First-principles data

Formula & Space group & Functional & Result & experimental value \\
\hline
orthorhombic TlAg$_{3}$S$_{2}$ & Pbcn & DFT-r2SCAN & energy above the convex hull 17 meV/atom; cohesive energy 2.98 eV atom⁻¹; mass per unit volume 7.56 g/cm3; DFT+SOC formation energy -0.186 eV atom⁻¹ & TlAg3S2 (phase not stated): formation enthalpy = -118 kJ/mol (298 K, EMF) \\
tetragonal Ni$_{5}$GeSe$_{2}$ & I4/mmm & r²SCAN+rVV10 & number of electrons in occupied 4p states per Se atom 4.4; centre of gravity of the occupied Se 4p states with respect to the Fermi energy -4.23 eV & - \\